First-principles data

Task: estimate the r2SCAN+rVV10 result for P213 RuGe(100) on P213 RuSi(100).
Answer: work of separation 4.63 J/m², closest atomic contact across the interface 2.37 Å and potential step due to the interface dipole -0.04 eV

Task: estimate the r2SCAN+rVV10 result for Sr-ended SrVO3(001) with a W(110) overlayer (remark: the interface didn't stay intact).
Answer: work of separation 1.35 J/m², min(W_sep, 2γ_metal) 1.35 J/m², wetting angle 131 degrees and vertical distance across the interface 2.28 Å

Q: What does r2SCAN+rVV10 give for orthorhombic SrCO3(001)/rhombohedral LaCuO2(01-12)?
A: The work of separation is 0.81 J/m², the closest atomic contact across the interface is 2.43 Å and the potential step due to the interface dipole is -1.31 eV.

Q: What does r2SCAN+rVV10 give for cubic CdS(110)/orthorhombic inverse perovskite Sr3SiO(100)?
A: The work of separation is 1.49 J/m², the closest atomic contact across the interface is 2.49 Å and the potential step due to the interface dipole is 2.91 eV.

Q: What does r2SCAN+rVV10 give for Cu(111) on Si-ended Mo5Si3(110) (W5Si3 structure)?
A: The work of separation is 3.19 J/m², the min(W_sep, 2γ_metal) is 3.19 J/m², the wetting angle is 44 degrees and the vertical distance across the interface is 1.53 Å.

Q: What does r2SCAN+rVV10 give for Pnma PtSi(101) on Fm-3m PtIn2(110)?
A: The work of separation is 2.31 J/m², the closest atomic contact across the interface is 2.46 Å and the interfacial contact potential is 0.56 eV.

Task: estimate the r2SCAN+rVV10 result for trigonal Mg3Nb6O11(10-10)/tetragonal BaTe2(101).
Answer: work of separation 1.48 J/m², closest atomic contact across the interface 2.60 Å and potential step due to the interface dipole -0.60 eV

Q: What does r2SCAN+rVV10 give for hexagonal V2AlC(0001)/cubic PdCu3(111)?
A: The work of separation is 4.19 J/m², the closest atomic contact across the interface is 2.42 Å and the interfacial contact potential is -0.14 eV.

Q: What does r2SCAN+rVV10 give for hexagonal Co(10-10)/trigonal AgScSe2(10-12) (remark: this method failed a lab check: work of separation)?
A: The work of separation is 2.16 J/m².

Q: What does r2SCAN+rVV10 give for tetragonal CuAl2(101)/rhombohedral CdCN2(11-20) (remark: this method failed a lab check: work of separation)?
A: The work of separation is 1.32 J/m².

Q: What does r2SCAN+rVV10 give for cubic AlP(110)/trigonal MgBr2(0001)?
A: The work of separation is 0.16 J/m², the closest atomic contact across the interface is 3.61 Å and the potential step due to the interface dipole is 0.13 eV.

Task: estimate the r2SCAN+rVV10 result for ZnWO4(010) with a Cd(0001) overlayer (remark: this method failed a lab check: a work of adhesion's change between two substrates).
Answer: work of separation 0.49 J/m², min(W_sep, 2γ_metal) 0.49 J/m² and wetting angle 86 degrees

Task: estimate the r2SCAN+rVV10 result for B2 NdHg(110)/antifluorite Rh2P(110).
Answer: work of separation 3.26 J/m², closest atomic contact across the interface 2.92 Å and interfacial contact potential -1.48 eV

Task: estimate the r2SCAN+rVV10 result for cubic ScAl3(111)/orthorhombic TiGe2(010).
Answer: work of separation 2.23 J/m², closest atomic contact across the interface 2.48 Å and interfacial contact potential -0.31 eV

Q: What does r2SCAN+rVV10 give for orthorhombic Na3AgO2(001)/tetragonal BiOF(001)?
A: The work of separation is 0.54 J/m², the closest atomic contact across the interface is 2.17 Å and the potential step due to the interface dipole is -0.90 eV.

Q: What does r2SCAN+rVV10 give for Pm-3m AuZn(100) on Fm-3m MgO(100) (remark: this method failed a lab check: work of separation)?
A: The work of separation is 0.80 J/m².

Task: estimate the r2SCAN+rVV10 result for P42/nmc ZrO2(001) on Fm-3m GeTe(100).
Answer: work of separation 0.52 J/m², closest atomic contact across the interface 1.91 Å and potential step due to the interface dipole -0.40 eV

Q: What does r2SCAN+rVV10 give for TiSi2(010) [Fddd]/orthorhombic CaBr2(110) (remark: this method failed a lab check: work of separation)?
A: The work of separation is 0.45 J/m².

Q: What does r2SCAN+rVV10 give for chalcopyrite MgGeAs2(001)/trigonal TiS2(0001)?
A: The work of separation is 0.80 J/m², the closest atomic contact across the interface is 2.30 Å and the potential step due to the interface dipole is -2.15 eV.

Task: estimate the r2SCAN+rVV10 result for orthorhombic SrCO3(001)/tetragonal AlGaAs2(112) [zincblende (110)].
Answer: work of separation 0.65 J/m², closest atomic contact across the interface 1.82 Å and potential step due to the interface dipole -2.19 eV

Task: estimate the r2SCAN+rVV10 result for KCl(110) with an Ag(001) overlayer (remark: this method failed a lab check: a work of adhesion's change between two substrates).
Answer: work of separation 0.40 J/m², min(W_sep, 2γ_metal) 0.40 J/m² and wetting angle 134 degrees

Q: What does r2SCAN+rVV10 give for orthorhombic SiS2(010)/monoclinic As2Te3(001)?
A: The work of separation is 0.21 J/m², the closest atomic contact across the interface is 3.46 Å and the potential step due to the interface dipole is -0.12 eV.

Q: What does r2SCAN+rVV10 give for orthorhombic SrSn(010)/rhombohedral Ba3As2O8(0001) (remark: this method failed a lab check: work of separation)?
A: The work of separation is 0.66 J/m².

Task: estimate the r2SCAN+rVV10 result for tetragonal TiAlN2(001) [rock salt (100)]/chalcopyrite CuBS2(101) (remark: this method failed a lab check: work of separation).
Answer: work of separation 1.46 J/m²

Task: estimate the r2SCAN+rVV10 result for monoclinic NbSe3(10-1)/body-centered cubic Nb(110).
Answer: work of separation 2.54 J/m², closest atomic contact across the interface 2.48 Å and interfacial contact potential 0.04 eV

Q: What does r2SCAN+rVV10 give for Fm-3m YP(100) on Fd-3m YRh2(100)?
A: The work of separation is 2.28 J/m², the closest atomic contact across the interface is 2.26 Å and the interfacial contact potential is -0.20 eV.

Q: What does r2SCAN+rVV10 give for Fd-3m LaPt2(111) on C2/m MgV2O6(001) (remark: this method failed a lab check: work of separation)?
A: The work of separation is 3.02 J/m².

Task: estimate the r2SCAN+rVV10 result for Ta2O5(111) with an Ir(111) overlayer (remark: this method failed a lab check: a work of adhesion's change between two substrates).
Answer: work of separation 1.32 J/m², min(W_sep, 2γ_metal) 1.32 J/m² and wetting angle 123 degrees

Q: What does r2SCAN+rVV10 give for hexagonal Pt2Ge(10-11)/orthorhombic RbO(011) (remark: this method failed a lab check: work of separation)?
A: The work of separation is 0.63 J/m².

Task: estimate the r2SCAN+rVV10 result for cubic InSb(110)/orthorhombic ScAlN2(100) [wurtzite (11-20)].
Answer: work of separation 0.77 J/m², closest atomic contact across the interface 2.12 Å and potential step due to the interface dipole 2.28 eV

Q: What does r2SCAN+rVV10 give for Re-ended ReB2(0001) with an Al(111) overlayer?
A: The work of separation is 4.57 J/m², the min(W_sep, 2γ_metal) is 2.06 J/m², the wetting angle is 0 degrees and the vertical distance across the interface is 2.10 Å.

Task: estimate the r2SCAN+rVV10 result for Ta3N5(011) with a Fe(110) overlayer (remark: this method failed its lab check).
Answer: work of separation 1.79 J/m², min(W_sep, 2γ_metal) 1.79 J/m² and wetting angle 112 degrees